First-principles data

[DFT (r2SCAN)] substitutional Mo on the Si sublattice at the (211) twin boundary in C11b WSi2, most stable site, solute coverage of 1 atom per 0.85 nm²: minimum Mo-Si distance from the solute = 2.61 angstrom, minimum Mo-W distance from the solute = 2.66 angstrom, Bader partial charge of the Mo impurity atom = 0.44 e, m_Hirshfeld of the Mo solute = 0.00 μB, Mo solute Voronoi volume = 15.4 Å³